Computed values

O vacancy in low-density a-InGaZnO4 (density 5.53 g/cm³), N = 168 atoms, sample 6
functional: DD-PBE0 + transition-state theory with r2SCAN prefactors
remark: a learned potential made the glass; not checked against measurements
activation energy for defect diffusion (charge +2, 100–400 °C): 1.36 eV
log10 of the Arrhenius prefactor of the diffusivity in cm²/s for charge +2 between 100 and 400 °C: -1.9